DFT results

thermal ALD of rhodium on the (111) surface of rhodium by sequential exposure to [Rh(η5-C5H4Et)(η4-1,3-cyclohexadiene)] and N₂O, doses: 10 Pa for 2 s then 100 Pa for 10 s, with 5 s purges, chd: 1,3-cyclohexadiene; a mean-field microkinetic model on optB88-vdW//rev-vdW-DF2 (worse than guessing on published processes) (remark: this model missed its lab check; the model has no sink for the precursor's carbon, so any that stays limits growth; no growth of Rh, with solid C favoured; that may be false, as this functional puts deposition too far uphill); net growth per cycle (GPC) of Rh at 100 °C 0.00 atoms/nm²